Calculated properties

Q: What does r2SCAN give for a neutral vacant Mg site (Va_{Mg}) (next to 1 In, 7 Mg and 5 Zn) in Mg3ZnIn [#12] (30-atom supercell)?
A: The density of states within about 0.4 eV of the Fermi level is 0.349 states/eV per atom.